First-principles data

DFT (r2SCAN) gives AgAs2O6 (C2/m) a largest atomic magnetic moment of 0.46 Bohr magnetons and a magnetization of 0.00 T.